a-SiO2 slab with 4.1 surface OH per nm², reaction O-H* + SiMe2(NMe2)2 → O-SiMe2(NMe2)* + HNMe2 (SiMe2(NMe2)2 = bis(dimethylamino)dimethylsilane), lateral cell area: 1.45 nm²
functional: r2SCAN+rVV10
remark: one patch of a glass that a learned potential made; the slab has a lower form
interatomic distance across the newly formed Si–O bond in the relaxed product: 1.66 Å